Within DFT-LDA, orthorhombic AlBN$_2$ (Amm2) (under an applied pressure of 0.5 GPa) is found to have a conduction-band effective mass of 0.46 m_e.